First-principles data

HfCl4 adsorbed on bare Cu(111) (0.88 nm² cell) was studied in r²SCAN+rVV10, where its shortest distance from the molecule's Hf to the surface's Cu equals 2.51 Å, its shortest distance from the molecule's Cl to the surface's Cu equals 2.43 Å, its maximum relative elongation of the molecule's Hf–Cl bonds on adsorption equals 8 % and its net Bader charge of the adsorbed molecule equals -0.30 e.